DFT results

We ran PET-MAD-S 1.6 (machine-learned potential) on YCaAsS [R3m] and found that its shear modulus (Hill average) is 41.54 GPa, its Young's modulus (Hill average) is 101.3 GPa, its Poisson's ratio (Hill average) is 0.219, its longitudinal speed of sound in a polycrystal is 5.362 km/s, its transverse speed of sound in a polycrystal is 3.217 km/s and its elastic Debye temperature is 365.3 K. When the (100) facet of GaRh2CaSi [I4mm] (8.2 Å thick film) is calculated with r2SCAN+D3(BJ), the work function is 4.16 eV. When RuCo4Mn [Amm2] is calculated with SevenNet-l3i5 (machine-learned potential), the transverse speed of sound in a polycrystal is 3.062 km/s and the elastic Debye temperature is 446.6 K. We ran DD-r2SCANH on a neutral missing S atom (v_{S}) (site 4 of 6) in Zn4CdMgS6 [P3m1] (36-atom host supercell) and found that its calculated widest gap near the Fermi level is 2.904 eV and its calculated gap between filled and empty levels is 2.904 eV. When the (110) facet of IrRuO4 [I41md] (6.7 Å thick film) is calculated with r2SCAN+rVV10, the surface energy is 2.45 J/m2. We ran rVV10 on a two-dimensional crystal of Sn3Zr2S3Se7 [Cm] (number of layers: 2) and found that its calculated band gap is 0.00 eV. We ran HSE06 on the (110) facet of ZrGeO4 [I41/amd] (11.9 Å thick film) and found that its mean distance to the nearest neighbour is 1.810 Å, its distance between the film's outermost nuclei is 11.40 Å and its shortest distance between two atoms is 1.728 Å. We ran TASK on Ni7As2Te [I4/mmm] and found that its density of states within about 0.4 eV of the Fermi level is 0.668 states/eV per atom.